With RPBE//rev-vdW-DF2, we obtain for CH3N(CH2)CH3 on Al/Rh-terminated RhAl(110) (remark: the same calculation in rev-vdW-DF2 missed its lab check) an E_form (ref. CH4(g), NH3(g), H2(g)) of 3.64 eV.